Computed values

optB88-vdW run on NbWTe4 (space group P-6m2) finished: calculated energy band gap = 0.00 eV
MACE-MPA-0 (machine-learned potential) run on CrHf3C2N2 (space group P4mm, no. 99) finished: single-crystal elastic constant C44 = 113.4 GPa
MACE-MPA-0 (machine-learned potential) run on Pt2TiLi (space group Fm-3m, no. 225) finished: E_f = -0.84 eV/atom
PBE run on GaTiLa2O6 (space group P4/mmm, no. 123), on the lattice of La2TiScO6 finished: calculated energy band gap = 0.00 eV
PBE run on Pt2SnZrS8 (space group C2/m, no. 12) finished: harmonic average of the effective mass of holes over crystal directions = 0.882 m_e
HSE06 run on Al2Y3InN6 (space group P3m1, no. 156) finished: calculated direct gap Eg,dir = 2.202 eV
PBE run on rocksalt LaS (space group Fm-3m, no. 225) finished: D(E) averaged from about 0.2 eV below to about 0.2 eV above EF = 0.588 states/eV per atom, average band velocity magnitude at EF = 6.772 10⁵ m/s, orientationally averaged unscreened plasma frequency = 5.676 eV, product of resistivity and electron mean free path, averaged over directions = 11.25 10⁻¹⁶ Ω m²
r²SCAN run on Sr2AlNbO6 (space group P4/mmm) (remark: doubtful) finished: conduction-band effective mass = 0.44 m_e
PBEsol run on AlCo2Ta (space group P4/mmm, no. 123) finished: lowest optical phonon frequency at Γ (imaginary shown as negative) = 143.1 cm-1
vdW-DF-cx run on Co7Ir (space group Fmmm, no. 69) finished: D(E) averaged from about 0.2 eV below to about 0.2 eV above EF = 1.504 states/eV per atom, degree of spin polarisation around EF = -30.40 %, highest spin moment of any atom = 1.575 μ_B
HSE06@PBE run on chalcopyrite InGaP2 (space group I-42d), +3% biaxial strain in the (001) plane, other dimensions held finished: calculated energy band gap = 1.39 eV [measured: unstrained InGaP2 (phase not stated): band gap 1.86 eV (lattice-matched to GaAs; varies with ordering)]
PBE+D3(BJ) run on WNbS2Se2 (space group P-6m2, no. 187) finished: cell parameter a = 3.274 angstrom, lattice parameter c = 12.40 angstrom, density ρ = 7.192 g/cc, nearest-neighbor distance averaged over all atoms = 2.501 angstrom